## orthorhombic Al2Ga3InN6 in C222, No. 21, neutral H interstitial defect (H_i), 24-atom cell
r²SCAN results
largest shift of a host atom: 0.487 Å

## V-phase AlSc2Si2, neutral B interstitial defect (B_i), 30-atom cell
r²SCAN results
largest shift of a host atom: 0.079 Å

## Au4Al3 in I4/mmm, neutral C interstitial, 35-atom cell
r²SCAN results
largest shift of a host atom: 1.139 Å

## cubic InCa6O8 in Fm-3m, No. 225, neutral H interstitial defect (H_i), 30-atom cell
r²SCAN results
largest shift of a host atom: 0.467 Å

## NbW3S7Te in P3m1, neutral Nb interstitial, 36-atom cell
r2SCAN+D3(BJ) results
largest shift of a host atom: 1.475 Å

## orthorhombic ZnO (zinc oxide) in Pbca, No. 61, neutral Zn self-interstitial (Zn_i), 32-atom cell
r²SCAN results
largest shift of a host atom: 1.031 Å

## SrZr2Pt2 in I4/mmm, neutral O interstitial, 25-atom cell
r²SCAN results
largest shift of a host atom: 0.349 Å

## PtPd2Te6 in P-3m1, neutral C interstitial, 36-atom cell
r²SCAN results
largest shift of a host atom: 1.186 Å

## triclinic Ge5Si7C4 in P1, No. 1, neutral Si-site vacancy (V_Si) (site 1 of 7), 32-atom cell
r²SCAN results
largest shift of a host atom: 1.897 Å

## trigonal LuLaCs2S4 in P-3m1, No. 164, neutral O interstitial defect (O_i), 32-atom cell
r²SCAN results
largest shift of a host atom: 0.309 Å

## BaIrRhCu in R3m, neutral Cu interstitial, 32-atom cell
PBEsol results
largest shift of a host atom: 0.319 Å

## tetragonal In2Hf in P4/mmm, No. 123, neutral C interstitial defect (C_i), 24-atom cell
r²SCAN results
largest shift of a host atom: 0.167 Å

## cubic Al3Np in Pm-3m, No. 221, neutral B interstitial defect (B_i), 32-atom cell
PBEsol results
remark: not the ground state
largest shift of a host atom: 1.219 Å

## orthorhombic La2BaO4 in Cmcm, No. 63, neutral Ba self-interstitial (Ba_i), 28-atom cell
r²SCAN results
largest shift of a host atom: 1.441 Å

## trigonal CoLiRb2Cl6 in P-3m1, No. 164, neutral O interstitial defect (O_i), 30-atom cell
r²SCAN results
largest shift of a host atom: 0.848 Å

## rhombohedral SnGe3 in R3m, No. 160, neutral Sn self-interstitial (Sn_i), 32-atom cell
r²SCAN results
largest shift of a host atom: 2.919 Å

## tetragonal InAg4Sc5 in P4/mmm, No. 123, neutral Sc-site vacancy (V_Sc) (site 3 of 3), 40-atom cell
r²SCAN results
largest shift of a host atom: 0.218 Å

## monoclinic Ag7Pd2Ca3 in C2/m, No. 12, neutral H interstitial defect (H_i), 36-atom cell
r²SCAN results
largest shift of a host atom: 0.134 Å

## Si8CGe7 in Cm, neutral O interstitial, 32-atom cell
PBEsol results
largest shift of a host atom: 0.185 Å

## CuTi2O5 in C2/c, neutral Ti interstitial, 32-atom cell
r²SCAN results
largest shift of a host atom: 2.165 Å

## RbCl2 in I4/mmm, neutral Ar interstitial, 30-atom cell
PBEsol results
largest shift of a host atom: 0.192 Å

## rhombohedral TaLaCa2O6 in R-3, No. 148, neutral O-site vacancy (V_O), 30-atom cell
HSE06 results
largest shift of a host atom: 0.113 Å

## Sc8SnSb5 in I-4, neutral Ar interstitial, 28-atom cell
r²SCAN results
largest shift of a host atom: 0.269 Å

## cubic SnZnRh in F-43m, No. 216, neutral Zn self-interstitial (Zn_i), 24-atom cell
r²SCAN results
largest shift of a host atom: 0.143 Å